Task: estimate the transition-state theory on HSE06-D3(BJ)//r2SCAN+rVV10 with a ωB97M-V cluster correction result for the reaction Si2H6(g) → SiH3* + SiH3* (dissociative adsorption) at the two atoms of one dimer (bare Si and bare Si) on Si(001)-(2×1):H with one Ge atom in the nearest like top-layer position not directly bonded to the reaction site, which is itself not part of the H coverage (2.36 nm² cell) (remark: r2SCAN+rVV10 missed its lab check on barriers).
Answer: decadic logarithm of the rate per available site in 1/s, from the gas phase over the barrier, at 1 Torr and 400 °C 2.0, decadic logarithm of the rate per available site in 1/s, from the gas phase over the barrier, at 1 Torr and 600 °C 1.9, decadic logarithm of the rate per available site in 1/s, from the gas phase over the barrier, at 1 Torr and 800 °C 2.0, decadic logarithm of the rate per available site in 1/s, from the gas phase over the barrier, at 1 Torr and 1000 °C 2.0, log10 of the rate coefficient in s⁻¹ for crossing the barrier out of the adsorbed state at 400 °C 8.9 and log10 of the rate coefficient in s⁻¹ for crossing the barrier out of the adsorbed state at 600 °C 9.6

Q: What does RPBE//r2SCAN+rVV10 give for the reaction WCl5 → WCl4* + Cl* (dissociative adsorption) on pristine Ru(0001) surface (1.01 nm² cell) (remark: not checked against measurements; other bonds change too)?
A: The energy of reaction, from isolated reactants to product is -3.04 eV.

Q: What does r2SCAN+rVV10//rev-vdW-DF2 give for HMe-amd adsorbed on Al-terminated RuAl(100) (HMe-amd: N,N'-dimethylacetamidine) (remark: the same calculation in rev-vdW-DF2 missed its lab check on binding energies)?
A: The ΔG_ads (harmonic approximation, 200 °C, 10 Pa) is -0.36 eV, the ΔG_ads (harmonic approximation, 300 °C, 10 Pa) is -0.04 eV and the ΔG_ads (harmonic approximation, 400 °C, 10 Pa) is 0.28 eV.

Task: estimate the r2SCAN on HSE06 geometries result for Co on Ga's site in β-Ga2O3 (space group C2/m) (charge +1, spin 1/2, on the Ga site with 6 O at a mean 2.00 Å, about Cs symmetry, nucleus: Ga with 4 O at 1.83 to 1.91 Å, 3.4 Å from the atom with the most spin, mean of 2 alike) (remark: the isotropic part lacks core polarization; in a test radical the isotropic part was over 25% off the all-electron value).
Answer: A_iso(⁶⁹Ga) 3.53 MHz and anisotropic part (A∥ − a_iso)/2 of the ⁶⁹Ga hyperfine interaction 0.63 MHz

Task: estimate the PBEsol + Boltzmann transport with a constant relaxation time result for Sr2Nb5O9 (space group P4/mmm) (r2SCAN structure) (remark: the same calculation in r2SCAN missed its lab check on Hall coefficients for a constant mean free path; so anisotropic that a polycrystal's value can lie far from the mean).
Answer: ordinary low-field Hall coefficient RH for B ∥ a at 295 K (negative for electrons) -6.11 ×10⁻¹⁰ m³/C, ordinary part of the weak-field Hall coefficient at 295 K for H//c (RH < 0 if electron-like) -3.54 ×10⁻¹⁰ m³/C and 295 K ordinary Hall coeff. (low field, avg. over directions, − for electrons, + for holes) -5.25 ×10⁻¹⁰ m³/C

Task: estimate the r2SCAN+rVV10 result for the band of the bend of NH bonded to three Al (the 2nd highest in wavenumber of 4 such; one mode per cell) at the reacting site after the step N-H* + SiMe3(NMe2) → N-SiMe3* + HNMe2 on AlN(10-10) surface with each top-layer Al capped by one NH2 and each top-layer N by one H (0.9 nm² cell) (remark: the product may have lower forms).
Answer: harmonic frequency 971 1/cm and harmonic wavenumber with deuterium substituted for hydrogen 763 1/cm

Q: What does r2SCAN+rVV10 give for a shorted capacitor of polar (Pca21) Hf0.5Zr0.5O2 (001) between Ir(110) electrodes (8 cation planes thick, ordered alloy, fcc Ir strained to fit the film, abrupt single-domain model, polarization counted from cubic fluorite, polarized from bottom to top, with one O moved from the film's outermost layer into the electrode at the bottom interface, one per 79 Å², neutral cell, planes counted from the interface that the polarization points away from) (remark: not checked against measurements)?
A: The out-of-plane component of the cation–anion relative polar displacement for cation layer 2 is 0.30 Å, the out-of-plane component of the cation–anion relative polar displacement for cation layer 3 is 0.31 Å, the out-of-plane component of the cation–anion relative polar displacement for cation layer 4 is 0.31 Å, the out-of-plane component of the cation–anion relative polar displacement for cation layer 5 is 0.31 Å, the out-of-plane component of the cation–anion relative polar displacement for cation layer 6 is 0.32 Å and the out-of-plane component of the cation–anion relative polar displacement for cation layer 7 is 0.33 Å.

Task: estimate the r2SCAN on r2SCAN+rVV10 geometries result for an F atom (bonded to W) of intact adsorbed WF6 on amorphous HfO2 surface with OH at an areal density of 6.7 nm⁻² (coverage 0.84 per nm²) (remark: one small patch, and a learned potential made the glass; partly dissociated, with a bond stretched by over 18%; a bond of the surface opens).
Answer: initial-state Bader charge of F (no core hole) -0.67 e, q_Bader(F) with the core hole (hole charge included) 0.01 e and adsorbate Bader electron gain in the core-hole state (overstates charge transfer) 0.16

Q: What does r2SCAN+rVV10 give for Pca2₁ HfO2 with Ce on 12.5% of cation sites, the dopants filling neighbouring cation planes one after another along b (stress-free, Hf28Ce4O64 cell, uniform polarization reversal with oxygen crossing the cation planes, through Pbcm)?
A: The VTS per cation is 33.29 Å3 and the computed bandgap energy (at the transition state) is 2.2 eV.

Task: estimate the ωB97M-V/SMD//B3LYP-D4 result for the aqueous cleavage of the Si-O bond of SiH-O at a corner of the cage Si4O6, whose other corners bear H (a cluster model of hydrogen silsesquioxane) by water (helped by H3PO4) (3 further explicit waters, etchant at 1 mol/L, associative path) (remark: this method missed its lab check; a lower path may exist).
Answer: Gibbs energy of activation at 25 °C taken as the largest increase from the reactants or any preceding minimum 55.3 kJ mol⁻¹, log10 k (Eyring, per bond, k in s⁻¹, 25 °C, 1 M etchant) 3.1 and log_10 of the per-bond second-order Eyring rate constant (M⁻¹ s⁻¹) at 25 °C in the dilute limit 3.1

Q: What does r2SCAN+rVV10 on rescaled rev-vdW-DF2 geometries give for one Zr atom filling a monovacancy 2.1 Å beneath the Mo(110) surface (remark: the same calculation in rev-vdW-DF2 missed its lab check on pure metals)?
A: The substitutional formation energy E_form (Zr supplied by solid zirconium, Mo removed to solid molybdenum) is -0.12 eV and the segregation energy E_seg with respect to the same type of site at a depth of 4.4 Å (negative if this site is favoured) is 0.09 eV.

Q: What does ωB97M-V//ωB97X-D3(BJ) give for dissociative electron attachment to gas-phase BHF2 yielding H⁻ and BF2 (remark: not checked against measurements)?
A: The thermochemical threshold at 0 K is 3.90 eV.